DFT results

The reaction O-H* + Zr(NMe2)4 → O-Zr(NMe2)3* + HNMe2 (first ligand exchange) on hydroxylated monoclinic ZrO₂(1̄11) with 2.3 singly coordinated (terminal) OH, 2.3 bridging OH and 2.3 H₂O per nm² (1.33 nm² cell) was studied in rev-vdW-DF2//r²SCAN+rVV10 (remark: r2SCAN+rVV10 missed its lab check on barriers; a barrierless path may exist; a lower path may exist; includes a rearrangement after desorption; other bonds change too), where its overall energy barrier including desorption (largest rise from any state to a later one) equals 0.01 eV. The etch step (*Ge)2(*GeI)GeI → the surface without it + GeI2(g) (GeI2 leaving, with its neighbour's I; once the site has reacted with 1 I2) on clean Ge(100) surface in the p(2×2) buckled-dimer reconstruction (1.28 nm² cell) was studied in HSE06-D3(BJ)//r²SCAN+rVV10 (remark: r2SCAN+rVV10 missed its lab check on barriers; for the first to leave a perfect terrace; its electronic state is in doubt; the products lie above the transition state; the saddle covers only part of the step), where its overall barrier including desorption (largest rise from any state to a later one) equals 4.66 eV. Within ωB97M-V//r²SCAN+rVV10, the reaction OH* + H2S → SH* + H2O (surface group's replacement) on hydroxylated (0001) slab of hexagonal La₂O₃ bearing 10.0 OH per square nanometer of surface (1.20 nm² cell) (remark: not checked against measurements; no saddle was found; the barrier from the intact adsorbed state is unknown; the product isn't quite the equation's) is found to have an overall energy barrier including desorption (largest rise from any state to a later one) of 0.24 eV. Within rev-vdW-DF2, outward diffusion of H at the Al-terminated γ-TiAl(110) surface (indices of the four-atom cell, the most weakly bound atom of an adsorbed layer of 10.2 H atoms/nm² (7 per cell), with the others left on the surface, from its most stable site up to 2.15 Å deep to that on the surface) (remark: not checked against measurements) is found to have an energy barrier for the entire pathway, neglecting zero-point vibrational energy of 0.71 eV. The reaction O-Pd(acac)* + N2H4 → O-Pd(NHNH2)* + Hacac (co-reactant's ligand exchange; following O-H* + Pd(acac)2 → O-Pd(acac)* + Hacac; the grafted Pd is bonded to one O and one OH of the surface) on α-cristobalite SiO₂(101) surface with 4.9 single silanol groups/nm² (1.63 nm² cell) was studied in RPBE//r²SCAN+rVV10 (remark: r2SCAN+rVV10 missed its lab check on barriers; a barrierless path may exist; the path ends above the lowest product, and the step's own rise may be far lower), where its overall energy barrier including desorption (largest rise from any state to a subsequent one) equals 1.53 eV. Within BEEF-vdW on rescaled rev-vdW-DF2 geometries, F diffusion into the Al-terminated θ-CuAl₂(001) surface (1.4 F atoms/nm², from its most stable site up to 2.15 Å deep to that 2.15 to 5 Å deep) (remark: not checked against measurements) is found to have an energy barrier for the entire pathway, neglecting zero-point vibrational energy of 0.48 eV. Within RPBE//r²SCAN+rVV10, the etch step *OH + *OH → *O + H2O(g) (H2O forming from OH and a neighbouring OH; once the site has reacted with 2 HBr) on clean (11̄02) face of α-phase Al₂O₃ (1.22 nm² cell) (remark: not checked against measurements; a higher saddle may lie on the way; includes a rearrangement after desorption; the initial surface may have a lower form) is found to have an overall energy barrier (largest increase from any state to a subsequent one, including desorption) of 2.19 eV. Within RPBE on rescaled rev-vdW-DF2 geometries, inward N diffusion at stepped Mo(321) (the most weakly bound atom of an adsorbed layer of 10.8 N atoms/nm² (6 per cell), with the others left on the surface, from its most stable site up to 2.15 Å deep to that 2.15 to 4.3 Å deep) (remark: not checked against measurements; metastable, as a structure with another adatom moved lies lower; a whole plane shifted sideways, so it may depend on the slab's size) is found to have an energy barrier for the entire pathway, neglecting zero-point vibrational energy of 1.73 eV. The ligand transfer F* + HI → I* + HF, which hands I to a top Zn atom (originally bonded to 4 F and 1 O) on fluorinated w-ZnO(101̄0) (11.9 F/nm²) (1.34 nm² cell) was studied in HSE06-D3(BJ)//r²SCAN+rVV10 (remark: r2SCAN+rVV10 missed its lab check on barriers; a more strongly bound state lies off this path; the surface is metastable, as it has a lower form), where its overall barrier including desorption (largest rise from any state to a later one) equals 0.11 eV. outward diffusion of B at the Rh(100) surface (1.7 B atoms/nm², from its most stable site 2.15 to 4.3 Å deep to that up to 2.15 Å deep) was studied in rev-vdW-DF2 (remark: not checked against measurements), where its energy barrier for the entire pathway, neglecting zero-point vibrational energy equals 1.93 eV, its zero-point energy correction to the barrier equals -0.04 eV and its frequency factor at 300 °C equals 1.1e+13 s⁻¹. B ingress at the Si-terminated (111) face of NiSi₂ (2.0 B atoms/nm², from its most stable site on the surface to that up to 2.58 Å deep) was studied in RPBE on rescaled rev-vdW-DF2 geometries (remark: not checked against measurements; a lower route may have been missed; the saddle leads to a state with a displaced host atom), where its energy barrier for the entire pathway, neglecting zero-point vibrational energy equals 0.72 eV. Within rev-vdW-DF2//r²SCAN+rVV10, the reaction O-H* + RuCp2 → O-Ru(C5H5)* + CpH (first ligand exchange) on hydroxylated (1̄11) surface of monoclinic HfO₂, bearing 2.3 terminal and 2.3 bridging OH groups per square nanometre (1.31 nm² cell) (remark: r2SCAN+rVV10 missed its lab check on barriers; the path ends above the lowest product, and the step's own rise may be far lower; the reference surface relaxed to a lower form) is found to have an overall energy barrier including desorption (largest rise from any state to a later one) of 2.75 eV.